crystal; symmetry; case; functional; remark; result
rock salt magnesium sulphide; Fm-3m; S monovacancy (V(S)); r²SCAN with HSE06 band edges; further charges may be stable; luminescence band width at 300 K for capture of a hole by the defect with charge +1 0.52 eV
BiScS3; P21/m; interstitial H; DD-RSH-CAM; -; "(+/-) defect level above the top of the valence band 1.71 eV; (+/-) defect level below the bottom of the conduction band 0.31 eV"
(010) K2SrIn7 surface; Cmcm; top layer K2Sr, then 2 In; r2SCAN meta-GGA; -; half the trace of the surface stress tensor (tensile positive) 0.4 N/m
Ir3B2; Imma; (011) surface, ending in Ir (out of IrB) over Ir; r2SCAN meta-GGA; -; work function Φ 5.27 eV
Zr4Co3Rh; Pm; (100) surface, ending in Zr over Rh; r2SCAN meta-GGA; -; work function Φ 3.89 eV
orthorhombic Ca2Si; Pnma; (001) surface, ending in Ca over Si, from the bulk band edges; HSE06 hybrid DFT; -; ionization potential 2.66 eV
Y3SeBr7; P3m1; -; r²SCAN+rVV10; -; "energy cost of exfoliation per unit area (ΔE_exf) 11.1 meV/Å^2; exfoliation energy E_exf 58 meV per atom; vacuum level difference between the two sides of the monolayer 0.26 eV; monolayer thickness between outermost atomic centers 3.20 Å"
InGaZnO4; -; N migration by the interstitial mechanism, ordered crystalline, charge -1; HSE06 hybrid DFT; this method missed its lab check; E_m along [0 1 0] 1.32 eV